First-principles data

At the r2SCAN level, intermetallic MgVPt6 (P4/mmm, tetragonal) shows an orbital-resolved DOS at E_F for V 3d (eV⁻¹ per V atom) of 1.24 and an orbital-resolved DOS at E_F for Pt 5d (eV⁻¹ per Pt atom) of 0.80.
At the HSE06 level, Rb2CsSbSe4 (I-4, tetragonal) shows a calculated bandgap of 2.66 eV.